Ca2LaNi3Pt6 (space group R-3m) / r2SCAN / ħω_p 3.22 eV / v_F,rms 3.51 ×10⁵ m/s / ρ_0 × λ 17.7 ×10⁻¹⁶ Ω m² / lowest Drude plasma frequency 2.41 eV / maximum Drude plasma frequency 3.56 eV / ρ_0λ along the best axis 15.1 ×10⁻¹⁶ Ω m²
Zr6Bi2Sb (space group P-62m) / r2SCAN / Zr-4d N(E_F) per eV per Zr atom 1.17 / Bi-6s N(E_F) per eV per Bi atom 0.012 / Bi-6p N(E_F) per eV per Bi atom 0.11 / Sb-5s N(E_F) per eV per Sb atom 0.008 / Sb-5p N(E_F) per eV per Sb atom 0.10
Rb3AuPo (space group P6_3/m) / r²SCAN+rVV10 / CIE 1976 lightness 42 / a* 1 / b* value -8 / CIE 1976 a,b chroma 8
HgCd2PuO6 (space group P1) / r²SCAN+U / volume per atom 14.9 Å3/atom
CaC12 (space group P6/mmm) / r²SCAN+rVV10 / CIE 1976 lightness 70 / a* 19 / b* value 39 / CIE 1976 a,b chroma 43
NiPdAuSn (space group F-43m) / r2SCAN / number of 5s electrons per tin atom in filled states 1.4 / centroid of the occupied Sn 5s PDOS (E_F = 0) -8.34 eV / number of 5p electrons per tin atom in filled states 2.9 / centroid of the occupied Sn 5p PDOS (E_F = 0) -4.17 eV
TiNiB3 (space group Cmcm) / r2SCAN / elastic tensor component C11 440 GPa / elastic tensor component C12 124 GPa / elastic tensor component C13 123 GPa / elastic tensor component C22 625 GPa / elastic tensor component C23 109 GPa / elastic tensor component C33 587 GPa
Sc4AsS2 (space group Cmcm) / r2SCAN / volume-normalised absorption cross-section of a small spherical particle in water over 400–700 nm 25 μm²/μm³ / volume-normalised absorption cross-section of a small spherical particle in water over 700–1350 nm 8.5 μm²/μm³
Mg2PdAu4 (space group I4/mmm) / r2SCAN / interband ε_2 averaged over 800–2500 nm 55
ZnCr2Te4 (space group Fd-3m) / r²SCAN+rVV10 / rigidity modulus 29.3 GPa / elastic modulus 75.8 GPa / Poisson's ratio (μ) 0.29 / crystal density 6.19 g/cc / modulus of hydrostatic compression 60.6 GPa / universal anisotropy index A^U 0.20
Y2OS2 (space group P2_1/c) / r²SCAN shifted to the HSE06 gap / E_onset (direct absorption, α = 1/μm) 3.71 eV / computed absorption onset energy minus bandgap 0.13 eV / E_onset (direct absorption, α = 10/μm) 4.16 eV / optical absorption coefficient for vertical transitions at a wavelength of 589 nm 0.00 per μm / ideal solar cell efficiency for a 0.5 μm thick absorber with direct absorption only 0.5 %
Ba2PdAuSb2 (space group P-6m2) / r²SCAN+rVV10 / width of the photon-energy range with hyperbolic dispersion 0.26 eV / interband ε_2 averaged over 800–2500 nm 11
La3RhAuO (space group P2_1/m) / r2SCAN / width of the photon-energy range with hyperbolic dispersion 0.00 eV / interband ε_2 averaged over 800–2500 nm 29
Ni8Ir (space group I4/mmm) / r2SCAN / abs(m_spin) on Ni (SOC) 0.86 Bohr magnetons / abs(m_spin) on Ir (SOC) 0.88 Bohr magnetons / total spin moment M_spin with spin–orbit coupling (SOC) 7.24 μB per formula unit
Hf6RuSi2 (space group P-62m) / r2SCAN / DOS(E_F) 1.00 per eV per atom
HgSnSe (space group R3m) / r²SCAN+rVV10 / density of states effective mass for electrons 1.1 m_e / effective density of states in the conduction band at 300 K 3e+19 per cm³ / E_CB2 − E_CB1 1.01 eV / hole effective mass 0.77 m_e / hole density-of-states effective mass 5.0 m_e / N_v at 300 K 2.8e+20 per cm³
LiPuN2 (space group I4_1/amd) / r2SCAN / principal EFG component V_zz at the Li site 0.25 ×10²¹ V/m² / η_Q(Li) 0.00 / absolute value of eQV_zz/h at the lithium nucleus 0.238 MHz / Li NQR frequency ν_NQR (highest line) 0.119 MHz / principal EFG component V_zz at the N site -1.56 ×10²¹ V/m² / η_Q(N) 0.13
Ag2Au6Si (space group P-62m) / r2SCAN / ħω_p 5.22 eV / v_F,rms 8.77 ×10⁵ m/s / ρ_0 × λ 16.6 ×10⁻¹⁶ Ω m² / lowest Drude plasma frequency 4.79 eV / maximum Drude plasma frequency 5.99 eV / ρ_0λ along the best axis 11.8 ×10⁻¹⁶ Ω m²
La3Rh4Sn4 (space group Immm) / r2SCAN / principal EFG component V_zz at the Sn site 9.59 ×10²¹ V/m² / η_Q(Sn) 0.37
NaZnAs (space group P4/nmm) / r2SCAN / rigidity modulus 25.5 GPa / elastic modulus 64.0 GPa / Poisson's ratio (μ) 0.26 / crystal density 4.48 g/cc / modulus of hydrostatic compression 43.2 GPa / universal anisotropy index A^U 0.72
Ag2Cu2Cl5 (space group P2_1/m) / r²SCAN+rVV10 shifted to the HSE06 gap / computed absorption onset energy minus bandgap 0.10 eV / E_onset (direct absorption, α = 10/μm) 1.60 eV
Tl2MgUSe4 (space group P2/m) / r²SCAN+rVV10 / hole effective mass along the b axis 0.76 m_e / hole effective mass along the a axis 7.5 m_e
Y2Co2Ga (space group Immm) / r2SCAN / product of resistivity and electron mean free path along the least favourable axis 38.8 ×10⁻¹⁶ Ω m² / charge-current spin polarization P_j 46 %
NpAm4O10 (space group I4/mmm) / r2SCAN / net magnetization 1.37 T / spin polarization of the density of states at the Fermi level 100 %